DFT results

r2SCAN+rVV10 gives the band of the bend of OH bonded to Si (one mode per cell) at the reacting site after the step O-H* + O-Si(nPr)Cl2* → (O)2Si(nPr)Cl* + HCl (earlier: Si(nPr)Cl3 binds at O-H and loses Cl as HCl) on SiO2 (amorphous, surface OH: 4.1 nm⁻²) (cell covering 1.5 square nanometres) (remark: one small patch, and a learned potential made the glass; the product may have lower forms) a relative contribution of the named vibration to the band of 79 %.
r2SCAN+rVV10 predicts that the band of the antisymmetric Mo-C stretch of C bonded to Mo and O (3 modes per cell) at the reacting site after the step Mo(CO)6 → Mo(CO)5* + CO on β-Si3N4(0001) with 6.0 NH2/nm² and 6.0 NH/nm² (cell covering 1.5 square nanometres) (remark: the product may have lower forms; less sure, as it couples to atoms that were held) has a relative contribution of the named vibration to the band of 69 %.
r2SCAN+rVV10 gives the band of the rock of CH3 bonded to C (mixed with the Ru-O stretch of O bonded to C and Ru; skeletal bend at C bonded to two C, O and Ru; the lower in wavenumber of 2 such; one mode per cell) at the reacting site after the step Cu(acac)2 → Cu(acac)* + acac* on bare Ru(0001) (1.0 nm² cell) (remark: the product may have lower forms) a relative contribution of the named vibration to the band of 21 %.